- In₂GaAlAs₄ (space group I4̄): r²SCAN mean atomic volume 25.4 A^3/atom
- Sr₅Ca₃Ru₂N₈ (space group P1): PBEsol ΔE_f -0.60 eV/atom
- BaLaZn₂Si₂ (space group P3̄m1), -2% isotropic strain within the (0001) plane: MS1 electronic density of states near the Fermi level (within about 0.2 eV) 0.525 states/eV per atom
- LiFeF6 (space group R-3), +1.8% shear strain between [0001] and [11-20]: G0W0+BSE E_B of the lowest-lying direct exciton 3.712 eV, E_opt (first bright exciton) 3.744 eV
- SrMgGa4 (space group P-6m2): HISS lowest ω_opt(Γ) (< 0 if imaginary) 84.82 1/cm
- H3SBr (space group R3m), -1.5% uniaxial strain along [1-100]: BEEF-vdW (remark: doubtful: it relaxed to a cell whose proportions differ from the given one's by over 8%) mean atomic volume 18.1 A^3/atom
- Ba₂CuSeO₆ (space group Fm3̄m): PBEsol mean atomic volume 12.4 A^3/atom
- GeTe₂ (space group P3̄m1): PBEsol lowest ω_opt(Γ) (< 0 if imaginary) 110.1 1/cm
- Hf₂PdSi₂ (space group Immm), at 4.5 GPa: HSEsol lowest ω_opt(Γ) (< 0 if imaginary) 128.1 1/cm
- MgCd₃SeS₃ (space group Amm2): BEEF-vdW reciprocal of the direction-averaged inverse hole effective mass 0.357 m_e, highest Γ-point phonon frequency of the simulation cell 292.6 1/cm
- K₂Li₂SSe (space group P4mm): r²SCAN ΔE_f -1.43 eV/atom
- Be₂Al₂Si₂P₅N (space group P1), under uniaxial strain of -3.6% in the [100] direction, other dimensions fixed: M08-HX calculated minimum vertical band gap 4.002 eV
- Na₂CuAsSe₄ (space group I4̄2m): r²SCAN ΔE_f -0.51 eV/atom
- Pb₄CdS₅ (space group R3̄m): revPBE0 elastic constant C33 89.35 GPa, elastic constant C44 25.98 GPa, Poisson's ratio ν_H in the Hill approximation 0.341, polycrystalline longitudinal elastic wave velocity v_l 3.476 km s⁻¹, S-wave velocity of the polycrystalline material 1.708 km s⁻¹, Θ_D (elastic) 193.5 K
- Ir₂Cu₃ (space group C2/m): PBEsol electronic density of states near the Fermi level (within about 0.4 eV) 0.642 states/eV per atom, highest Γ-point phonon frequency of the simulation cell 257.9 1/cm
- Mo3In (space group Pm-3n): PET-OMat-S (machine-learned potential) VRH shear modulus G 80.19 GPa, aggregate Young's modulus Y (VRH) 212.4 GPa, elastic constant C11 350.7 GPa, elastic constant C12 126.8 GPa, elastic constant C44 63.97 GPa, Poisson's ratio ν_H in the Hill approximation 0.324
- Sn₂Se (space group P6₃/mmc): HISS (remark: doubtful: it relaxed to a cell whose proportions differ from the given one's by over 8%) electronic density of states near the Fermi level (within about 0.2 eV) 0.352 states/eV per atom
- SrK₂SiS₃Se (space group P1): PBEsol ΔE_f -1.32 eV/atom
- AuPd (space group P-6m2): PET-OMAD-S (machine-learned potential) mean atomic volume 15.7 A^3/atom
- V₂Pt₃Ir₃ (space group P6̄m2): HSE06 (remark: doubtful: it includes the strain energy of another functional's geometry) ΔE_f -0.49 eV/atom
- CsRbSr2Bi2 (space group P4mm): r²SCAN lowest ω_opt(Γ) (< 0 if imaginary) 29.61 1/cm, average lattice thermal conductivity at 300 K 0.582 W/(m·K), κ_L (⊥ c, 300 K) 0.689 W/(m·K), c-axis lattice thermal conductivity at 300 K 0.368 W/(m·K), Tr(κ_L)/3 at 300 K with zero isotopic mass variance 0.583 W/(m·K)
- WAl₅ (space group R32), under uniaxial strain of +3.6% in the [11̄00] direction, other dimensions fixed: HISS (remark: without LO-TO splitting) ω_max(Γ) 406 1/cm
- SrPtZn (space group P6₃/mmc): SevenNet-l3i5 (machine-learned potential) B_0 60 GPa
- Ga₂Al₂N₃P (space group P3m1), under uniaxial strain of +2.4% in the [11̄00] direction, other dimensions fixed: HISS electronic density of states near the Fermi level (within about 0.2 eV) 0.010 states/eV per atom